First-principles data

Si(111), with one H on each top Si atom, etch step (*Si)3Si(OH) + HF(g) → (*Si)2SiF(OH) + *SiH (HF breaking the Si-Si back bond), 1.15 nm² cell by r2SCAN+rVV10 (remark: its k-points omit Γ, so the gap may be too wide) -> theoretical electronic band gap of the thin slab prior to the step, with surface states included 1.42 eV, theoretical energy gap E<sub>g</sub> of the thin slab with its surface states at the transition state 1.45 eV, theoretical energy gap E<sub>g</sub> of the thin slab with its surface states after reaction, before product desorption 1.49 eV
gas-phase dissociative electron attachment e⁻ + Ni(CO)2(NCMe) → Ni(CO)(NCMe)⁻ + CO, NCMe: acetonitrile by ωB97M-V//ωB97X-D3(BJ) (remark: not checked against measurements; the double hybrid and the other functionals disagree) -> 0 K thermochemical threshold energy 0.88 eV